Calculated properties

Formula, Case, Functional, Remark, 298 K reaction entropy at 1 bar [J/(mol K)], Zero-point energy correction to the reaction enthalpy [kJ mol⁻¹]
abstraction reaction MoCl4 + SiH3 → MoCl3 + SiH3Cl in the gas phase, -, ωB97X-D3(BJ), -, 6.6, 9.3
gas-phase oxidative addition of H2O to Rh(acac) giving RhH(acac)(OH), acac: acetylacetonate, ωB97X-D3(BJ), a ground state's spin is unsure, -156.7, 4.5
the gas-phase oxidative addition NbCp(CO)3 + HCl → NbHCpCl(CO)3, -, ωB97X-D3(BJ), -, -147.5, 6.2
the gas-phase reaction SiCl(CH3)3 + Si(OCH3)(OSiH3)3 → Si(CH3)3(OSi(OSiH3)3) + CH3Cl, second reactant: a molecular model of a methoxy group; surface modeled: silica, ωB97X-D3(BJ), -, -31.3, -1.9
the gas-phase addition MoO2Cl2 + SiH4 → MoH(O)(SiH3O)Cl2, -, ωB97X-D3(BJ), -, -127.3, 9.1
gas-phase protolysis Ni(acac)2 + HCl → Ni(acac)Cl + Hacac, "Hacac: acetylacetone (enol), acac: acetylacetonate", ωB97X-D3(BJ), a ground state's spin is unsure, 44.6, 11.6
formation of CH3Si(CH3)2SiH2Cl from SiCl(CH3)3 and SiH2 via gas-phase insertion, -, ωB97X-D3(BJ), -, -144.6, 15.8
the gas-phase ligand exchange SiCl(CH3)3 + SiH2Cl2 → SiCl2(CH3)2 + SiH2ClCH3, -, ωB97X-D3(BJ), -, 7.9, -0.1
the gas-phase reaction NH3 + cyclo[OSiH2OSiH2OSiH2OSiH2] → NH2SiH2OSiH2OSiH2OSiH2OH, second reactant: a molecular model of a siloxane ring of four Si; surface modeled: silica, ωB97X-D3(BJ), -, -126.6, 4.9
the gas-phase addition OsO4 + H2 → OsO2(OH)2, -, ωB97X-D3(BJ), -, -92.6, 32.5
addition channel of the gas-phase MoOCl4 + BCl3 reaction leading to Mo(BCl2O)Cl5, -, ωB97X-D3(BJ), -, -149.1, 3.5
bimolecular gas-phase exchange MoOCl4 + AlH3 → MoH(O)Cl3 + AlH2Cl, -, ωB97X-D3(BJ), -, 31.3, 7.2
gas-phase abstraction Ru(PhEt)(chd) + H → Ru(cyclo[CH2CHCHCHCHCH])(PhEt) + H2, "PhEt: ethylbenzene, chd: 1,3-cyclohexadiene", ωB97X-D3(BJ), -, 28.7, -10.5
formation of SiH2ClSiClF2 from SiH2Cl2 and SiF2 via gas-phase insertion, -, ωB97X-D3(BJ), -, -154.2, 6.2
gas-phase reaction HfCl4 + cyclo[OSiH2OSiH2OSiH2] → Hf(OSiH2OSiH2OSiH2Cl)Cl3, second reactant: a molecular model of a siloxane ring of three Si; surface modeled: silica, ωB97X-D3(BJ), "the new group bends back onto the metal, which a surface may not allow", -149.7, 2.9
the gas-phase ligand exchange NbF5 + SiH2Cl2 → NbClF4 + SiH2ClF, -, ωB97X-D3(BJ), -, 12.8, 0.8
the gas-phase reaction Si(CH3)2(N(CH3)2)2 + SiF(OH)(OSiH3)2 → Si(CH3)2(N(CH3)2)(OSiF(OSiH3)2) + HN(CH3)2, second reactant: a molecular model of a silanol beside a fluoride; surface modeled: silica, ωB97X-D3(BJ), -, -45.0, 7.6
gas-phase ligand exchange Zn(CH3)2 + Zn(C2H5)2 → Zn(C2H5)(CH3) + Zn(C2H5)(CH3), -, ωB97X-D3(BJ), -, 18.0, 0.1
gas-phase abstraction Cu(iPr-amd) + OH → Cu(CH3CH(CH3)NC(CH2)NCH(CH3)CH3) + H2O, "iPr-amd: N,N'-diisopropylacetamidinate", ωB97X-D3(BJ), -, -0.1, -2.8
the gas-phase addition MoO2I2 + NH3 → MoO(NH2)(OH)I2, -, ωB97X-D3(BJ), -, -140.9, 6.0
abstraction reaction SiH3N(CH3)2 + OH → SiH3N(CH2)(CH3) + H2O in the gas phase, -, ωB97X-D3(BJ), -, 17.0, -3.1
gas-phase reaction Al(CH3CH(CH3)O)(CH3)2 + Si(OH)(OSiH3)3 → Al(CH3)2(OH) + Si(OSiH3)3(OCH(CH3)2), second reactant: a molecular model of a lone silanol; surface modeled: silica, ωB97X-D3(BJ), -, -25.0, 0.9
gas-phase reaction HfCl4 + Si(OOH)(OSiH3)3 → Hf(OOSi(OSiH3)3)Cl3 + HCl, second reactant: a molecular model of a hydroperoxide; surface modeled: silica, ωB97X-D3(BJ), "the new group bends back onto the metal, which a surface may not allow", -67.9, -9.3
gas-phase reaction HfCp2Cl2 + cyclo[CH2SiH2CH2SiH2] → Hf(CH2SiH2CH2SiH2Cl)Cp2Cl, second reactant: a molecular model of a carbosilane ring of two Si; surface modeled: a low-k organosilicate, ωB97X-D3(BJ), -, -174.5, 5.9